DFT results

r2SCAN run on tetragonal ordered CaTe0.25S0.75 [I4/mmm] finished: volume = 25.6 Å³ per atom
r2SCAN+U run on tetragonal NiAs2O4 [P42/mbc], (110) facet finished: ionization potential = 6.25 eV
r2SCAN run on rhombohedral NbW4 [R-3m], (11-20) facet (remark: on (11−20), next to Nb and W) finished: barrier to splitting adsorbed CO2 in r2SCAN = 0.13 eV, energy of CO2's fragments side by side in r2SCAN = -3.26 eV
r2SCAN run on perovskite CaTcO3 finished: formation energy = -2.43 eV per atom
r2SCAN run on orthorhombic beryllium silicon nitride [Pna21], (010) facet finished: surface energy = 2.57 J/m²
G₀W₀@r2SCAN, with spin-orbit coupling where it matters, averaged at 300 K, over all directions run on InSiSe3 [P-31m], start: r²SCAN, carriers: electrons finished: mean electron mass by G0W0 = 0.15 mₑ
r2SCAN+rVV10 run on tetragonal ordered In0.5Al0.5Sb [I-42d] finished: bulk modulus = 52 GPa
HSE06 run on monoclinic Mg3Se2S [Cc] finished: volume = 25.1 Å³ per atom
r2SCAN run on FeAl3 [P42/mnm] finished: calculated least direct gap = 0.88 eV
r2SCAN run on monoclinic BaWN3 [P21/c], (10-1) facet finished: surface energy = 0.88 J/m²
r2SCAN run on monoclinic tristrontium aluminate [C2/c] finished: formation energy = -3.16 eV per atom [lab value: Sr3Al2O6 (Pa-3): formation enthalpy = -3544.7 kJ/mol (298 K)]
r2SCAN run on orthorhombic CaCu2Si [Pnma], (201) facet finished: surface energy = 0.93 J/m²
r2SCANh run on triclinic Sr16Ge7O29(CO3) [P1], spin-restricted finished: volume = 14.7 Å³ per atom
HSE06 run on rhombohedral HgGa4As4Se [R3m] finished: bulk modulus in HSE06 = 67 GPa, shear modulus in HSE06 = 39 GPa, Young's modulus in HSE06 = 98 GPa
r2SCAN run on Hf12Zn12SiN4 [F-43m], no spin finished: formation energy = -0.67 eV per atom
HSE06 run on triclinic Cu16CoMo7O32 [P1] finished: calculated band gap = 0.79 eV